formula, space group, case, theory, remark, net μ_spin per cell [Bohr magnetons], largest atomic spin magnetic moment [Bohr magnetons]
MoPO5, P4/n, "Sn substituting for P, 1 in 4", PBEsol, -, 2.999, 0.591
ScGa3Al2N6, Cm, "C substituting for N (next to 2 Ga and 2 Sc), 5.56% C", LDA, -, 1, 0.633
Al5PAs4, R3m, "neutral P vacancy, 40-atom cell", r2SCAN, "doubtful: the moment doesn't fit the electron count, so bands are partly filled on this k-mesh", 0.779, 0.054
AlY₂Sc₂N₅, #160, "neutral Va_Y defect (site 2 of 2), 30-site supercell", PBEsol, "doubtful: the moment doesn't fit the electron count, so bands are partly filled on this k-mesh", 0.505, 0.060